- wurtzite BN, (11-20) slab, 12.8 Å thick film: PET-MAD-S 1.6 (machine-learned potential) surface energy σ 2.3 J/m²
- Ni2AsBi (P-6m2), (11-20) surface, 3.8 Å film: GGA-PBE (remark: doubtful: it includes the strain energy of another functional's geometry) surface energy σ 0.4 J/m²
- TiO2-II, (010) slab, 8.4 Å thick film: SCAN (remark: doubtful: it includes the strain energy of another functional's geometry) surface energy σ 1.2 J/m²; vs experimental value: TiO2 (rutile, P42/mnm): mean surface energy 2.2 J/m² (anhydrous surface)
- NiSi (Pmmn), (100) surface, 13.3 Å film: r2SCAN meta-GGA surface energy σ 1.6 J/m²
- CoNiCu (P3m1), (11-20) surface, 6.3 Å film: GGA-PBE surface energy σ 2.0 J/m²
- ZnCdSSe (P3m1, trigonal), (11-20) slab, 8.2 Å thick film: PET-OMat-S (machine-learned potential) surface energy σ 0.2 J/m²
- rock-salt NbC (Fm-3m, cubic), (001) slab, 11.2 Å thick film: MEAM (force field) surface energy σ 2.5 J/m²; vs experimental value: NbC (Fm-3m): mean surface energy 2.35 J/m²
- AlPtCo2 (I4/mmm, tetragonal), (100) slab, 7.3 Å thick film: PET-OMat-S (machine-learned potential) surface energy σ 2.0 J/m²
- AlGaMn2 (Pmmm, orthorhombic), (110) slab, 10.9 Å thick film: PET-OMat-S (machine-learned potential) surface energy σ 1.4 J/m²
- β-Ni4Mo, (110) slab, 12.2 Å thick film: PET-OMat-S (machine-learned potential) surface energy σ 2.6 J/m²
- 2H-AlP, (11-20) slab, 5.8 Å thick film: r²SCAN+D3(BJ) (remark: doubtful: it includes the strain energy of another functional's geometry) surface energy σ 1.2 J/m²
- VHfSe4 (P2_1/c, monoclinic), (001) slab, 11.9 Å thick film: GGA-PBEsol surface energy σ 0.7 J/m²
- WSiC2 (P6_3mc, hexagonal), (11-20) slab, 7.8 Å thick film: MACE-MPA-0 (machine-learned potential) surface energy σ 2.2 J/m²
- MnNb (R-3m, rhombohedral), (10-10) slab, 6.0 Å thick film: PET-OMat-S (machine-learned potential) surface energy σ 1.8 J/m²
- GaInSb2 (P3m1, trigonal), (11-20) slab, 9.1 Å thick film: PET-OMat-S (machine-learned potential) surface energy σ 0.3 J/m²
- Ti2ZrN3 (I4/mmm, tetragonal), (110) slab, 4.4 Å thick film: PET-MAD-S 1.6 (machine-learned potential) surface energy σ 1.5 J/m²